DFT results

zinc-blende gallium arsenide [No. 216], defect pair of a Zn atom occupying a Ga lattice site and an As vacancy defect, charge 0, atom: Ga with 3 As at 2.50 to 2.62 Å and 1 Ga at 2.98 Å, 2.0 Å from the defect
functional: HSE06 ΔSCF on r2SCAN geometries
remark: such values missed their lab check, which had only other elements; one k-point can split like atoms by about 0.3 eV
core-level Ga 2p binding-energy shift (relative to the perfect crystal): -0.11 eV

NiCl/CH<sub>3</sub>-covered δ-Ni<sub>2</sub>Si(100) (b < a < c, Ni-terminated, 7.6 CH<sub>3</sub>/nm²), simulation cell of 1.05 nm² in the surface plane
functional: rev-vdW-DF2
remark: this method missed its lab check on clean surfaces; the surface itself rearranges; the layer rearranges into a higher form than its reference, and a lower one may exist; the search may have missed a lower arrangement of the layer
formation energy (against Ni(s), HCl(g) and H2(g)): -0.28 eV
change in adsorption energy from the clean surface (positive if weaker): 1.07 eV

loss of one I atom from adsorbed HfI<sub>2</sub> to the Hf/N-terminated HfN(100) surface, leaving HfI* and I*
functional: RPBE//rev-vdW-DF2
remark: this method puts whole depositions too far uphill
reaction energy (each species adsorbed separately): 0.50 eV

SiH<sub>2</sub>I<sub>2</sub> adsorbed at a hydroxylated β-Ga<sub>2</sub>O<sub>3</sub>(010) surface with 5.8 singly coordinated and 5.8 bridging OH per nm², not dissociated, surface concentration 0.73E14 cm-2
functional: ωB97M-V//r2SCAN+rVV10
remark: not checked against measurements; at best metastable, as a reacted form is lower in r2SCAN+rVV10
adsorption energy (negative if bound): -0.73 eV

interface model of monoclinic HfO<sub>2</sub>(001) on a-SiO<sub>2</sub>, O atom (bonded to 1 Si at 1.71 Å and 2 Hf at 2.11 to 2.17 Å; 3.4 Å from the defect's centre; at the interface) at interstitial H (charge +1; 1.5 Å into the amorphous SiO2 from the interface) in a stack
functional: PBEsol ΔSCF on HSE06 geometries
remark: atoms' shifts narrowly missed their lab check; one small model of the interface
core-level O 1s binding-energy shift (relative to the mean line inside the monoclinic HfO2 without the defect): 0.54 eV
initial-state part of the O 1s shift (relative to the mean line inside the monoclinic HfO2 without the defect): 0.07 eV
final-state (screening) part of the O 1s shift (relative to the mean line inside the monoclinic HfO2 without the defect): 0.47 eV

HZO (HfZrO<sub>4</sub>) [No. 7], Ta atom occupying a Hf lattice site, μ<sub>tot</sub>(q = +1) = 0 μB, μ<sub>tot</sub>(q = 0) = 1 μB
functional: HISS
remark: such values missed their lab check
vertical emission energy if radiative (electron capture at charge +1): 0.34 eV
vertical photoionization energy (electron release from charge 0): 2.36 eV

the reaction TiCpCl3* → Ti(cyclo[CCHCHCHCH])Cl3* + H* on Si-terminated C54-TiSi2(111) precovered with 8.8 Si per nm², 1.36 nm² cell
functional: harmonic transition-state theory on rev-vdW-DF2
remark: this method missed its lab check on clean surfaces' barriers; the barrier may be far too high, as the top wasn't joined to the reactant; no saddle, as the path falls straight to the products; may be too fast, as any rise to the separated fragments isn't counted
log10 of the forward rate constant in s⁻¹ (200 °C): 2.8
log10 of the forward rate constant in s⁻¹ (300 °C): 4.4
log10 of the forward rate constant in s⁻¹ (400 °C): 5.6
log10 of the reaction probability per collision from the gas (300 °C): -8.0

gas-phase dissociative ionization e⁻ + Mg(EtCp)F → Mg(EtCp)⁺ + F + 2 e⁻
functional: r2SCAN-D4//ωB97X-D3(BJ)
remark: not checked against measurements
thermochemical threshold energy at 0 K: 12.44 eV

amorphous SiO<sub>2</sub> slab bearing 4.1 OH per square nanometer of surface, band of the antisymmetric C-H stretch of CH3 bonded to N (the higher in wavenumber of 2 such; one mode per cell) at the reacting site after the step (O)2Hf(NEtMe)2* + H2O → (O)2Hf(NEtMe)(OH)* + HNEtMe (earlier: Hf(NEtMe)4 binds at O-H and loses NEtMe as HNEtMe, then the grafted group loses NEtMe as HNEtMe to another O-H), lateral cell size 1.5 nm²
functional: PBEsol
remark: one small patch, and a learned potential made the glass; the product may have lower forms
mean length of the stretching bonds: 1.104 Å

one Ti adatom on strained Cu(110) (ε<sub>xx</sub> = ε<sub>yy</sub> = +3%)
functional: r2SCAN+rVV10
remark: the adatom is metastable, as it's lower once it enters or rearranges the surface
energy change on exchange with a surface atom: -0.318 eV

nickel monoaluminide (NiAl) [No. 221], Re atom occupying an Al lattice site, rich limits from the elemental reference phases or the onset of spontaneous vacancy formation, neglecting secondary compound phases
functional: optB86b-vdW on r2SCAN geometries
remark: not checked against measurements
solution energy (Ni-rich, Re from bulk Re): 1.32 eV
solution energy (Al-rich, Re from bulk Re): 2.38 eV

Mo(110), with half a layer of O in threefold hollows (2×1), Hf atom (in C13H17HfO; bonded to O and 10 C, and to O of the surface) of reacted Hf(MeCp)2Me(OMe) (split into C13H17HfO (on Mo and O) and CH3 (on Mo)), coverage 0.55 per nm²
functional: PBEsol ΔSCF on r2SCAN+rVV10 geometries
remark: not checked against measurements; other products may be lower; less sure for a transition metal in a compound
core-level Hf 4f7/2 binding-energy shift (relative to Hf bonded to O and 11 C in gaseous Hf(MeCp)2Me(OMe), after adding the adsorbate-free surface's work function): 0.46 eV